At the HSE06//r2SCAN+rVV10 level, the removal of one surface atom as SiBr(g) on H-terminated Si(110) surface, one H atop each top Si atom, after Br substitution of 7.2 H nm⁻² (lateral cell area of 1.25 nm²) (remark: not checked against measurements; a rebuilt layer, which a real surface needn't reach; an upper bound) shows a ΔE_rem (minimum over sites found, any ligands supplied by the surface) of 5.20 eV.